Calculated properties

formula & symmetry & case & theory & result \\
\hline
RuAsSe & P2₁, #4 & under biaxial strain of +2% in the (001) plane & r²SCAN & strain-induced change in total energy 14.16 meV per atom; mean in-plane normal stress in the tension-positive convention 6.271 GPa \\
MgBeSi₂As₄ & I4̄, #82 & (001) biaxial strain, ε∥ = -3%, ε⊥ = 0 & HSE & calculated E_gap 1.7 eV \\